{"formula": "tetragonal cadmium silicon arsenide (CdSiAs2)", "sg": "I-42d", "case": "in the unit cell of ZnSiAs2", "xc": "GGA-PBE", "remark": "doubtful", "low-frequency dielectric constant": 14.5}
{"formula": "cubic sodium chloride (NaCl)", "sg": "F-43m", "xc": "GGA-PBE", "low-frequency dielectric constant": 3.7, "experimental value": "NaCl (phase not stated): static permittivity = 5.9 (at 60 Hz)"}
{"formula": "monoclinic ordered Ge0.75Si0.25O2", "sg": "P2", "case": "under uniaxial strain of +3% in the [100] direction", "xc": "GGA-PBE", "low-frequency dielectric constant": 15.3}
{"formula": "w-boron nitride", "case": "+1.6% isotropic strain within the (11-20) plane", "xc": "GGA-PBEsol", "low-frequency dielectric constant": 7.0, "experimental value": "unstrained BN (phase not stated): static permittivity = 7.1"}
{"formula": "wurtzite cadmium sulfide", "xc": "GGA-PBEsol", "remark": "doubtful", "low-frequency dielectric constant": 9.6, "experimental value": "static permittivity = 9.3"}
{"formula": "trigonal InScYN3", "sg": "P3m1", "xc": "GGA-PBE", "low-frequency dielectric constant": 50.9}
{"formula": "tetragonal Al2GaInN4", "sg": "I-4", "xc": "DFT-LDA", "low-frequency dielectric constant": 9.8}
{"formula": "trigonal TiSi3C4", "sg": "P3m1", "xc": "DFT-LDA", "remark": "doubtful", "low-frequency dielectric constant": 16.1}
{"formula": "trigonal ordered Cd0.25Zn0.75S", "sg": "P3m1", "case": "-0.75% isotropic strain within the (10-10) plane", "xc": "GGA-PBE", "low-frequency dielectric constant": 9.4}
{"formula": "cubic aluminum fluoride", "xc": "GGA-PBEsol", "low-frequency dielectric constant": 4.7, "experimental value": "AlF3 (R-3c): static permittivity = 6"}
{"formula": "zinc-blende ZnSe", "xc": "GGA-PBEsol", "remark": "doubtful", "low-frequency dielectric constant": 10.3, "experimental value": "static permittivity = 9.2 (300 K)"}
{"formula": "BaFCl", "sg": "F-43m", "xc": "DFT-LDA", "remark": "doubtful", "low-frequency dielectric constant": 13.0}
{"formula": "MgO", "sg": "F-43m", "xc": "GGA-PBE", "low-frequency dielectric constant": 6.0, "experimental value": "MgO (Fm-3m): static permittivity = 9.64 (295 K, from oscillator fit to reflectance, infrared reflectance)"}
{"formula": "rhombohedral TaLi2PO6", "sg": "R-3", "xc": "GGA-PBE", "low-frequency dielectric constant": 49.8}
{"formula": "trigonal AlGa2PAs2", "sg": "P3m1", "case": "under uniaxial strain of +2.4% in the [0001] direction", "xc": "GGA-PBE", "remark": "doubtful", "low-frequency dielectric constant": 14.2}
{"formula": "tetragonal lead bromide iodide (PbIBr)", "sg": "P4/nmm", "xc": "DFT-LDA", "low-frequency dielectric constant": 31.9}